With r2SCAN, we obtain for Mn₃Pd₅ in Cmmm a magnetization of 0.42 T and a degree of spin polarisation at the Fermi energy of -4 %.